Computed values

Calculations on HfN/HfO2 (2.2 nm)/SiO2 (0.7 nm) with 1 C and 2 N in the oxygen plane with Tsu-Esaki tunnelling with the PBEsol/HSE06 barrier and PBEsol band mass yield a decimal logarithm of the gate-oxide leakage current density of -4.13 A/cm². Calculations on TiN on 2.65 nm HfO2 and 0.5 nm SiO2, oxygen plane with 2 N, contact plane with 4 Pt with Tsu-Esaki tunnelling with the PBEsol/HSE06 barrier and PBEsol band mass yield a decimal logarithm of the gate-oxide leakage current density of -7.85 A/cm². Calculations on WC/HfO2 (2.3 nm)/SiO2 (0.7 nm) with Tsu-Esaki tunnelling with the PBEsol/HSE06 barrier and PBEsol band mass yield a decimal logarithm of the gate-oxide leakage current density of -4.53 A/cm². Calculations on the TaC/1.8 nm HfO2/0.7 nm SiO2 gate stack with 3 N in the O layer with Tsu-Esaki tunnelling with the PBEsol/HSE06 barrier and PBEsol band mass yield a decimal logarithm of the gate-oxide leakage current density of -2.92 A/cm². Calculations on MoC/HfO2 (2.9 nm)/SiO2 (0.4 nm) with 1 Al in the cap plane and 2 Pt in the contact plane with Tsu-Esaki tunnelling with the PBEsol/HSE06 barrier and PBEsol band mass yield a decimal logarithm of the gate-oxide leakage current density of -7.63 A/cm². Calculations on the TiC gate on 1.9 nm HfO2 with a 0.7 nm SiO2 interfacial layer, 3 N in the oxygen plane and 4 Al in the plane of contact with Tsu-Esaki tunnelling with the PBEsol/HSE06 barrier and PBEsol band mass yield a decimal logarithm of the gate-oxide leakage current density of -3.14 A/cm².